Computed values

A vacancy of Ga in zinc-blende GaAs (space group F-43m) (charge -1, spin 1, about C3v symmetry, nucleus: As with 4 Ga at 2.45 to 2.48 Å, 4.13 Å from the atom with the most spin, mean of 6 alike) was studied in PBEsol on HSE06 geometries (remark: probably depends on the cell's size; the isotropic part lacks core polarization; in a test radical the isotropic part was over 25% off the all-electron value), where its ⁷⁵As isotropic hfcc equals 7.16 MHz and its ⁷⁵As anisotropic hyperfine constant b (A∥ = a + 2b) equals 7.78 MHz.